- zinc-blende silicon carbide, Ru-on-C substitution, 1 × 10²⁰ neutral defects per cubic centimeter: r2SCAN + T-matrix and Boltzmann transport (remark: this method missed its lab check; may not be converged in the phonon mesh) phonon thermal conductivity kph at 300 K for a Casimir length of 20 nm 28.8 W/m·K, phonon thermal conductivity kph at 300 K for a Casimir length of 100 nm 62.7 W/m·K, phonon thermal conductivity kph at 300 K for a Casimir length of 1000 nm 103 W/m·K